Compound & Space group & Method & CsRbHCl–CsRbHBr mixing energy (R3m endmembers as reference) [meV atom⁻¹] \\
\hline
Cs3Rb3H3Br2Cl & Cm & AM05 & 1.054 \\